DFT results

Compound; Space group; System; Functional; Volume [Å³/atom]
orthorhombic C1 Sn2 Te6; C222; at 3 GPa; r2SCAN; 38.9